First-principles data

HSE06 hybrid DFT predicts that Cu2NiAl3 (space group P4/mmm) has a density of states within about 0.2 eV of the Fermi level of 0.150 states/eV per atom.
PBEsol+D3(BJ) gives SeO2 (space group Fm-3m) (remark: doubtful: it includes the strain energy of another functional's geometry) an energy of formation of -0.21 eV/atom. As measured, SeO2 (P42/mbc) has a formation enthalpy of -225 kJ/mol (298 K).